First-principles data

formula & space group & system & functional & remark & result \\
\hline
amorphous Ga-Zn oxide (Ga:Zn = 1:2) & - & O atom (neighbours Zn at 1.93 Å (which has 3 O), Zn at 1.93 Å (4 O), Zn at 1.99 Å (4 O), Zn at 2.27 Å (4 O); 2.51 Å from the defect) at interstitial H (charge 0; as H on metal; nearest metals Zn at 1.7 Å, Zn at 1.9 Å, Ga at 2.9 Å, Zn at 3.6 Å and Ga at 3.7 Å) & HSE06 on r2SCAN geometries & a learned potential made the glass; the structure isn't a minimum in HSE06; this form is never the stable one in HSE06 & Fermi contact coupling A$_{iso}$ of ¹⁷O -31.1 MHz; ¹⁷O hyperfine principal value (smallest in magnitude) -6.3 MHz; ¹⁷O HFC tensor principal value of intermediate magnitude -7.1 MHz; largest-magnitude ¹⁷O A-tensor principal component -79.8 MHz \\
NbReSi & Ima2 & r2SCAN structure, axes c < a < b & HSE & - & areal ballistic conductance for transport normal to the (111) plane 0.140 ×10¹⁵ S/m² \\
4H-SiC & - & $\mathrm{Zn_{Si}}$, 4H structure, h site of the Si sublattice, defect charge -2, 1 × 10^20 defects per cm³, scattering by free carriers omitted, mean over directions & HSE06 (partly with r2SCAN force constants) + T-matrix and Boltzmann transport & the same calculation in r2SCAN missed its lab check on dopants that give free carriers; the defect's scattering is probably a little low; from a small supercell, whose images affect the defect strongly & lattice thermal conductivity (T = 300 K, boundary mean free path Λ$_b$ = 20 nm) 25.8 W/(m K); lattice thermal conductivity (T = 300 K, boundary mean free path Λ$_b$ = 100 nm) 55.4 W/(m K); lattice thermal conductivity (T = 300 K, boundary mean free path Λ$_b$ = 1000 nm) 99.5 W/(m K) \\
indium gallium zinc oxide InGaZnO$_4$ & P2/m & nearest-neighbor $\mathrm{H_{i}}$–$\mathrm{Va_{Ga}}$ pair, ordered cations, spin moment of 1 μB in the +1 charge state and 0 μB in the 0 charge state & HSE & one charge is never the lowest (negative U) & generalised configuration coordinate offset ΔQ between the +1 and 0 charge states 3.14 amu^½ Å; largest atomic displacement between the +1 and 0 charge states 0.15 Å \\
HF$_2$⁻-induced rupture of the Si–O linkage of Si(OH)$_3$-OH in aqueous medium & - & 1 further explicit water, etchant at 1 mol/L, associative path & DLPNO-CCSD(T)/CBS//B3LYP-D4 plus ωB97M-V/SMD solvation & this method missed its lab check; with so few waters the separated reactants lie too high, so the etchant seems too reactive & Δ‡G at 25 °C (greatest increase from the reactants or any preceding local minimum) 36.7 kJ/mol; per-bond log10 TST rate (rate in s⁻¹) for 1 M etchant at T = 25 °C 6.4 \\
OH on Se's site in free-standing monolayer 1T-ZrSe2 & - & - & rev-vdW-DF2 & such values missed their lab check & (1+/1-) CTL above the VBM 0.36 eV; (1+/1-) CTL below the CBM 0.10 eV; ε(+1/-1) − E$_{vac}$ -5.40 eV \\
TiO$_2$:Ga,H (rutile, 2 Ga_Ti + 2 H_i in 8 f.u.) & - & lowest-energy configuration in the search, zero-stress geometry, symmetry P1, a ≤ b along the parent rutile axes & DFT-LDA & not checked against measurements; undoped rutile TiO2 comes out much too soft; includes local shifts around the defects & mean Ti polar displacement ⟨u$_a$⟩ 0.030 Å; average polar displacement of Ti along b 0.028 Å; mean Ti polar displacement ⟨u$_c$⟩ 0.032 Å; P$_{ion}$ (formal charges) 5.5 μC/cm² \\
amorphous SiO2 with 1.4 free OH per nm² & - & reaction Si* + CH3SH(g) → Si(SCH3)* + H* (on O) at a top Si atom (originally bonded to 4 O), 1.45 nm² cell & ωB97M-V//r2SCAN+rVV10 & not checked against measurements; one patch of a glass that a learned potential made; the site is in a strained three-membered ring; the surface is metastable, as it has a lower form & ΔE of ligand uptake -1.09 eV \\